Crystal & Space group & System & Theory & Remark & Result \\
\hline
amorphous SiO2 with 4.1 OH/nm² & - & band of the symmetric C-H stretch of CH2 bonded to two C (one mode per cell) at the reacting site before the step O-H* + O-Ru(EtCp)* → (O)2Ru* + EtCpH (earlier: Ru(EtCp)(dmpd) binds at O-H and loses dmpd as Hdmpd; dmpd = 2,4-dimethylpentadienyl), 1.5 nm² cell & rev-vdW-DF2 & one small patch, and a learned potential made the glass & average length of the bonds undergoing the stretching vibration 1.108 Å \\
monoclinic hafnium oxide & P21/c & hafnium-site lanthanum adjacent to hafnium-site scandium, charge -1, spin 1/2, about C1 symmetry, nucleus: Hf with 7 O at 2.05 to 2.22 Å, 3.05 Å from the atom with the most spin & r²SCAN on HSE06 geometries & this charge is never the stable one & atomic spin population (Voronoi partitioning) -0.005 electrons \\